| Crystal | Space group | System | Functional | Remark | Result |
|---|---|---|---|---|---|
| low-cristobalite SiO₂(101) (single-silanol coverage: 4.9 nm⁻²) | - | band of the Si-O stretch of O bonded to Al and Si (mixed with the Al-O stretch of O bonded to Al and Si; one mode per cell) at the reacting site before the step Al-O-H* + HfCl4 → Al-O-HfCl3* + HCl (earlier: AlMe3 monomer binds at O-H and loses Me as CH4, then H2O replaces the grafted group's Me with OH, releasing CH4 (twice)), supercell cross-section 1.6 nm² | r2SCAN+rVV10 | such values missed their lab check in r2SCAN+rVV10 | harmonic wavenumber 1114 cm-1; harmonic wavenumber with D in place of H 1121 cm-1 |
| wurtzite GaN | P6₃mc | Fe-Si pair (Fe_Ga–Si_Ga), charge 0, C1 symmetry, local vibrational mode: the 2nd highest of 8, mainly a stretch of N-Si | r²SCAN | may lie within the host's longitudinal optical band | harmonic wavenumber 768 cm-1; harmonic wavenumber (³⁰Si in place of ²⁸Si at the defect's Si) 762 cm-1; harmonic wavenumber (¹⁵N in place of ¹⁴N at an N 1.79 Å from the defect's Si) 753 cm-1 |
| bare β-Si3N4(0001) | - | band of the rock of CH3 bonded to N (mixed with the rock of CH3 bonded to C; the 3rd highest in wavenumber of 3 such; 2 modes per cell) at the reacting site after the step Hf(NEtMe)4 → Hf(NEtMe)3* + NEtMe*, 1.5 nm² cell | rev-vdW-DF2 | such values missed their lab check in r2SCAN+rVV10; the product may have lower forms | harmonic wavenumber (intensity-weighted mean) 1037 cm-1 |
| Si(100)-(2×1), with one H on each dimer atom | - | band of the antisymmetric Hf-N stretch of N bonded to two C and Hf (mixed with the rock of CH3 bonded to C; skeletal bend at N bonded to two C and Hf; one mode per cell) at the reacting site after the step Si-H* + Hf(NEt2)4 → Si-Hf(NEt2)3* + HNEt2, 1.2 nm² cell | GGA-PBEsol | the product may have lower forms | harmonic wavenumber 426 cm-1 |
| orthorhombic HfO₂ | Pca2₁ | Sc-H pair (Sc_Hf–Hᵢ), charge -2, C1 symmetry, local vibrational mode: the 2nd highest of 3 | PBEsol at r2SCAN's lattice | - | harmonic wavenumber 1324 cm-1 |
| amorphous InGaZnO₄ with a surface OH density of 6.9 nm⁻² | - | band of the symmetric Si-Cl stretch of Cl bonded to Si (the 2nd highest in wavenumber of 3 such; one mode per cell) at the reacting site before the step O-H* + O-Si(SiCl3)Cl2* → (O)2Si(SiCl3)Cl* + HCl (earlier: Si2Cl6 binds at O-H and loses Cl as HCl; SiCl3 = trichlorosilyl), supercell cross-section 1.2 nm² | rev-vdW-DF2 | such values missed their lab check in r2SCAN+rVV10; one small patch, and a learned potential made the glass | harmonic wavenumber 437 cm-1 |
| hydroxylated α-Al2O3(0001), with 15.3 bridging OH per nm² | - | band of the symmetric Si-O stretch of O bonded to C and Si (the lower in wavenumber of 2 such; one mode per cell) at the reacting site after the step O-H* + SiPh(OMe)3 → O-SiPh(OMe)2* + MeOH, 1.4 nm² cell | r2SCAN+rVV10 | such values missed their lab check in r2SCAN+rVV10; the product may have lower forms | harmonic wavenumber 680 cm-1 |
| bare Ir(111) | - | band of the antisymmetric C-H stretch of CH3 bonded to Al and Ir (the lower in wavenumber of 2 such; one mode per cell) at the reacting site before the step Cl* + AlMe2* → AlMe2Cl (earlier: AlMe2Cl monomer dissociates at its bond to Cl), 1.0 nm² cell | rev-vdW-DF2 | such values missed their lab check in r2SCAN+rVV10 | harmonic wavenumber 2949 cm-1 |
| diamond-cubic Ge | Fd-3m | P on Ge's site next to Si on Ge's site, at the measured lattice, charge +1, C3v symmetry, local vibrational mode: the highest of 3, shared by the defect's Si and P | RPBE | - | harmonic wavenumber (64-site cell, one k-point) 395 cm-1 |
| (2×2)-O/Ru(0001), 0.25 ML in hcp hollow sites | - | band of the C-C stretch of CH bonded to two C and Pt (mixed with the bend of CH bonded to two C and Pt; C-C stretch of CH3 bonded to C; the highest in wavenumber of 3 such; one mode per cell) at the reacting site after the step Pt(MeCp)Me3 → Pt(MeCp)Me2* + Me*, supercell cross-section 1.0 nm² | r2SCAN+rVV10 | such values missed their lab check in r2SCAN+rVV10; the product may have lower forms | harmonic wavenumber 1505 cm-1; harmonic wavenumber with D in place of H 1465 cm-1 |
| pristine Mo(110) slab | - | gain peak (mostly the C-H stretch of CH3 bonded to Al and Mo) in the infrared difference spectrum (after less before, reacting groups only, field normal to the surface, 20 cm-1 line width) of the step AlHMe2 → AlMe2* + H*, supercell cross-section 1.1 nm² | r2SCAN+rVV10 | such values missed their lab check in r2SCAN+rVV10; the product may have lower forms | harmonic wavenumber 2716 cm-1 |